Within a switching path (energies and Berry phases in r2SCAN+U), FeAlO3 [R3c] is found to have an intrinsic coercive field of 34.9 MV/cm.

Within a switching path (energies and Berry phases in r2SCAN+D4), metatitanic acid [Amm2] is found to have an intrinsic coercive field of 16.3 MV/cm.

Cs2Li3Br5 [C2/m] was studied in a symmetry test for polarity (on r2SCAN+rVV10's structure), where its intrinsic coercive field equals 0.0 MV/cm.

Within a switching path (energies and Berry phases in r2SCAN+rVV10), Fe3CrO4(OH)4 [R3m] is found to have an intrinsic coercive field of 12.4 MV/cm.

Within a symmetry test for polarity (on r2SCAN+rVV10's structure), NaNbSe2 [P6_3/mmc] is found to have an intrinsic coercive field of 0.0 MV/cm.

Ag2CdO(CO3) [Pmn2_1] was studied in a switching path (energies and Berry phases in r2SCAN+rVV10), where its intrinsic coercive field equals 4.4 MV/cm.

Within a switching path (energies and Berry phases in r2SCAN+rVV10), NaNb2O4Br3 [Cmm2] is found to have an intrinsic coercive field of 4.7 MV/cm.

Within a switching path (energies and Berry phases in PBEsol), KNaSn2O3 [P1] is found to have an intrinsic coercive field of 58.8 MV/cm.

MoO3·H2O [P2_1] was studied in a switching path (energies and Berry phases in r2SCAN+rVV10), where its intrinsic coercive field equals 16.7 MV/cm.

Within a symmetry test for polarity (on r2SCAN's structure), Cs2YF5 [P4/mmm] is found to have an intrinsic coercive field of 0.0 MV/cm.

Within a switching path (energies and Berry phases in r2SCAN), tungsten trioxide [P6_3] is found to have an intrinsic coercive field of 4.5 MV/cm.

Within a switching path (energies and Berry phases in r2SCAN), LuCuZnS3 [R3m] is found to have an intrinsic coercive field of 97.7 MV/cm.

Within a symmetry test for polarity (on r2SCAN's structure), Fe2InO4 [C2/m] is found to have an intrinsic coercive field of 0.0 MV/cm.

NbBr5 [P-1] was studied in a symmetry test for polarity (on r2SCAN+rVV10's structure), where its intrinsic coercive field equals 0.0 MV/cm.

Within a symmetry test for polarity (on r2SCAN+rVV10's structure), potassium hexahydroxoplumbate(IV) [R-3] is found to have an intrinsic coercive field of 0.0 MV/cm.

LiBe2BS4 [Pmn2_1] was studied in a switching path (energies and Berry phases in r2SCAN), where its intrinsic coercive field equals 61.6 MV/cm.